formula & symmetry & theory & result \\
\hline
La₂CuAu₃Zn₄ & #115 & r2SCAN & bare Drude plasma energy 4.54 eV; minimum unscreened plasma energy over polarizations 3.58 eV; lowest plasmon energy ħω_pl 11.45 eV; negative of the ratio of the real to the imaginary part of the permittivity at 633 nm 0.84; percentage of solar radiation absorbed by an opaque slab 30 %; visible transmittance T_vis at a film thickness of 10 nm 35 % \\
Ca₃Ir₂Ga₃ & #62 & r2SCAN & formation enthalpy -0.70 eV/atom \\
Cs₂AlF₆ & #225 & r2SCAN & shortest Al–F bond length 1.80 Å; shortest Cs–F bond length 3.20 Å \\
Sc₂PdZn & #225 & r2SCAN & DOS at the Fermi level 0.56 per eV per atom \\